{"compound": "a-InGaZnO (In:Ga:Zn = 1:2:1)", "system": "O atom (bonded to 1 Ga and 2 Zn; 2.76 Å from the defect) at an O vacancy holding one H (charge -1; as H on metal; the missing O was bonded to 1 In, 1 Ga and 1 Zn; nearest metals Zn at 1.7 Å, Ga at 1.9 Å, In at 2.6 Å, Ga at 3.0 Å and Ga at 3.4 Å)", "method": "r2SCAN", "remark": "such values missed their lab check; a learned potential made the glass; it may ionize in a larger cell; metals trap two of the electrons, and in HSE06 such forms are almost never as stable as charge +1", "¹⁷O C_Q [MHz]": 5.42, "quadrupolar asymmetry parameter η_Q": 0.58}
{"compound": "extra Mg atom in borophosphosilicate glass with 3 B and 2 P per 14 Si", "system": "Fermi energy at midgap", "method": "HSE06 on r2SCAN geometries", "remark": "not checked against measurements; the glass is a bond-switching model; no lower charge was tried", "stable charge state q [e]": 2}
{"compound": "interface model of orthorhombic Hf0.5Zr0.5O2(100) on a-SiO2", "system": "Hf atom (bonded to 6 O at 2.08 to 2.19 Å; 2.2 Å from the defect's centre; 3.5 Å into the orthorhombic Hf0.5Zr0.5O2 from the interface) at an O vacancy (charge +1; spin moment 1 μB; 4.5 Å into the orthorhombic Hf0.5Zr0.5O2 from the interface) in a stack", "method": "HSE06 ΔSCF", "remark": "atoms' shifts narrowly missed their lab check; one small model of the interface; the alloy is an ordered stand-in; the mean of any spin-split line; the frozen core made Hf's shifts 21% too large in test molecules", "ΔBE (Hf 4f, same atom, with defect minus without) [eV]": -0.17}
{"compound": "the intermediate in the aqueous oxidation of the Ge-Si bond of Ge(SiH3)(OH)F-SiH3 (a cluster model of SiGe) by peracetic acid", "system": "3 further explicit waters, etchant at 1 mol/L, multistep oxidation; at this point: with the bond whole", "method": "B3LYP-D4/C-PCM", "Ge–Si_LG distance (LG: leaving group) [angstrom]": 2.791}